First-principles data

With DFT-PBE, we obtain for monoclinic Ga₄ScAlN₆ (Cm, No. 8) ([001] axis strained uniaxially by -1.2%) a V/N of 12 Å³ per atom.